Calculated properties

InGaZnO4 in the amorphous phase, In atom (bonded to 6 O; 2.65 Å from the defect) at interstitial H (charge +1; as a hydroxyl; nearest metals In at 2.4 Å, In at 2.7 Å, Zn at 2.8 Å, Ga at 2.8 Å and In at 2.9 Å)
functional: DFT (r2SCAN)
remark: such values missed their lab check, which had only other elements; a learned potential made the glass
¹¹⁵In nuclear quadrupole coupling constant (C_Q): 148 MHz
ηQ: 0.64